Q: What does r²SCAN give for trigonal Th$_2$Pb$_2$C [P$\bar{3}$m1, #164]?
A: The mass per unit volume is 11.22 g/cm³, the E$_{coh}$ is 5.31 eV per atom and the N(E$_F$) is 0.769 per eV per atom.

Q: What does PBE give for tetragonal LaScGa [I4/mmm, #139]?
A: The mass per unit volume is 5.26 g/cm³, the ΔE vs. competing phases is 8 meV/atom and the E$_{coh}$ is 4.11 eV per atom.

Q: What does optB86b-vdW give for trigonal TlGaF$_6$ [P312, #149]?
A: The mass per unit volume is 6.08 g/cm³ and the ΔE vs. competing phases is 17 meV/atom.

Task: estimate the r²SCAN result for trigonal Li$_2$ZrN$_2$ [P$\bar{3}$m1, #164].
Answer: mass per unit volume 4.37 g/cm³, ΔE vs. competing phases -114 meV/atom and E$_{coh}$ 5.00 eV per atom

Task: estimate the r2SCAN+rVV10 result for orthorhombic CuZn$_2$AlS$_4$ [Pnma, #62].
Answer: mass per unit volume 3.80 g/cm³, ΔE vs. competing phases 36 meV/atom and E$_{coh}$ 3.88 eV per atom

Task: estimate the r²SCAN result for iridium zinc boride (Ir3ZnB2) [Pmmm].
Answer: mass per unit volume 15.52 g/cm³, ΔE vs. competing phases 58 meV/atom, E$_{coh}$ 6.09 eV per atom and N(E$_F$) 0.42 per eV per atom

Q: What does r²SCAN give for tetragonal ThAl$_4$ [I4/mmm, #139]?
A: The mass per unit volume is 5.57 g/cm³, the ΔE vs. competing phases is 59 meV/atom, the E$_{coh}$ is 4.35 eV per atom and the N(E$_F$) is 0.52 per eV per atom.

Q: What does r2SCAN+U give for BiMnSbO6 [P312]?
A: The mass per unit volume is 7.01 g/cm³ and the ΔE vs. competing phases is -6 meV/atom.

Q: What does r2SCAN+rVV10 give for monoclinic Pb$_3$Cu$_2$Si$_2$S$_8$ [C2, #5]?
A: The mass per unit volume is 5.19 g/cm³, the ΔE vs. competing phases is 41 meV/atom and the E$_{coh}$ is 4.07 eV per atom.

Q: What does r²SCAN give for TiCuAl4 [P4/nmm]?
A: The mass per unit volume is 4.13 g/cm³, the E$_{coh}$ is 4.19 eV per atom and the N(E$_F$) is 0.205 per eV per atom.

Q: What does r²SCAN give for monoclinic ordered Sr$_{0.25}$Ca$_{0.75}$O [C2/m, #12]?
A: The mass per unit volume is 3.86 g/cm³, the ΔE vs. competing phases is 24 meV/atom and the E$_{coh}$ is 5.56 eV per atom.

Task: estimate the LDA result for cubic AcTe [Pm$\bar{3}$m, #221].
Answer: mass per unit volume 9.40 g/cm³ and N(E$_F$) 0.99 per eV per atom

Q: What does r2SCAN+rVV10 give for tetragonal Nb$_3$ICl$_6$ [I4/mmm, #139]?
A: The mass per unit volume is 3.88 g/cm³, the ΔE vs. competing phases is 63 meV/atom and the E$_{coh}$ is 4.39 eV per atom.

Task: estimate the r²SCAN result for trigonal Ca$_2$O(OH)$_2$ [P$\bar{3}$m1, #164].
Answer: mass per unit volume 2.58 g/cm³, ΔE vs. competing phases 26 meV/atom and E$_{coh}$ 4.81 eV per atom

Task: estimate the r2SCAN+rVV10 result for rock-salt SrTe [Fm-3m].
Answer: mass per unit volume 4.83 g/cm³ and E$_{coh}$ 4.26 eV per atom
Experimentally, SrTe (Fm-3m) has a density of 4.83 g/cm³ (rock-salt) and a cohesive energy of 660 kJ/mol (heats of formation).

Task: estimate the r²SCAN result for rhombohedral perovskite LaGaO$_3$.
Answer: mass per unit volume 7.23 g/cm³, ΔE vs. competing phases -15 meV/atom and E$_{coh}$ 6.02 eV per atom
In the lab, LaGaO3 (perovskite, Pnma) shows a density of 7.208 g/cm³ (from unit-cell volume).

Q: What does r²SCAN give for monoclinic VNi$_2$Pd$_4$Pt$_3$ [P2/m, #10]?
A: The mass per unit volume is 13.91 g/cm³, the ΔE vs. competing phases is 48 meV/atom, the E$_{coh}$ is 4.93 eV per atom and the N(E$_F$) is 0.93 per eV per atom.

Q: What does r²SCAN give for tetragonal CaAgAs [P4/nmm, #129]?
A: The mass per unit volume is 5.63 g/cm³, the ΔE vs. competing phases is 51 meV/atom and the E$_{coh}$ is 3.46 eV per atom.

Q: What does r²SCAN give for hexagonal ordered In$_{0.25}$Ga$_{0.75}$N [P6$_3$mc, #186]?
A: The mass per unit volume is 6.39 g/cm³, the ΔE vs. competing phases is 29 meV/atom and the E$_{coh}$ is 4.24 eV per atom.

Q: What does r2SCAN+U give for monoclinic CsAgCrO$_5$ [P2$_1$/m, #11]?
A: The mass per unit volume is 4.19 g/cm³.

Task: estimate the r2SCAN+rVV10 result for delta-AlO(OH) [Pmn2$_1$, #31].
Answer: mass per unit volume 3.56 g/cm³, ΔE vs. competing phases 22 meV/atom and E$_{coh}$ 5.47 eV per atom
In the lab, it shows a density of 3.533 g/cm³ (δ).

Task: estimate the PBE result for CuNi2S4 [Fd-3m].
Answer: mass per unit volume 4.65 g/cm³, E$_{coh}$ 3.93 eV per atom and N(E$_F$) 0.64 per eV per atom
Measurements on it find a density of 4.76 g/cm³ (fletcherite).

Task: estimate the r2SCAN-D4 result for 2-CN-substituted Mg-based ZIF with H at ring positions 4 and 5.
Answer: volumetric mass density 0.830 g/cm³ and largest pore cavity diameter d$_{LCD}$ 10.2 Å

Task: estimate the r2SCAN+rVV10 result for orthorhombic PtIrCl$_8$ [C222, #21] (no spin).
Answer: mass per unit volume 4.68 g/cm³ and E$_{coh}$ 3.06 eV per atom